First-principles data

Fm-3m TaN(100) on R-3m CdCN2(11-20); r²SCAN+rVV10 with HSE06 band edges (remark: this method failed a lab check: a barrier's change between two metals on one substrate); n-type Schottky barrier height 1.62 eV; p-type Schottky barrier height 1.98 eV
Ti3Cu4/diamond(110) metal-semiconductor junction; r²SCAN with HSE06 band edges (remark: this method failed its lab check); n-type Schottky barrier height 4.37 eV; p-type Schottky barrier height 0.92 eV
Pm-3m LaPb3(110)/P2_1/c La2SiO5(100); r²SCAN+rVV10 with HSE06 band edges (remark: this method failed a lab check: a barrier's change between two metals on one substrate); n-type Schottky barrier height 1.56 eV; p-type Schottky barrier height 4.68 eV
Hf2Si/diamond(001) metal-semiconductor junction; r²SCAN with HSE06 band edges (remark: this method failed its lab check); n-type Schottky barrier height 3.82 eV; p-type Schottky barrier height 1.47 eV
Os(0001) on Sc2O3(110) (bixbyite structure); r²SCAN+rVV10 with HSE06 band edges; n-type Schottky barrier height 2.29 eV
Ti3C2Cl2–HfSe2 monolayer interface; r²SCAN+rVV10 with HSE06 band edges (remark: this method failed a lab check: a barrier's change between two contacts, against spectra); n-type Schottky barrier height 0.236 eV; p-type Schottky barrier height 0.90 eV
P4/mcc TaTe4(100)/C2/c SrSiO3(10-1); r²SCAN+rVV10 with HSE06 band edges (remark: this method failed a lab check: a barrier's change between two metals on one substrate); n-type Schottky barrier height 2.38 eV; p-type Schottky barrier height 4.08 eV
I4_1/amd YSi2(001)/F-43m CdSe(100); r²SCAN+rVV10 with HSE06 band edges (remark: this method failed a lab check: a barrier's change between two metals on one substrate); n-type Schottky barrier height 0.15 eV; p-type Schottky barrier height 1.24 eV